Q: What does r2SCAN+rVV10 give for the scandium bismuth telluride Sc2BiTe (Pbcm)?
A: The V/N is 26.4 Å^3/atom.

Q: What does r2SCAN+rVV10 give for the cesium potassium silver telluride CsKAg2Te2 (P-3m1)?
A: The V/N is 33.6 Å^3/atom.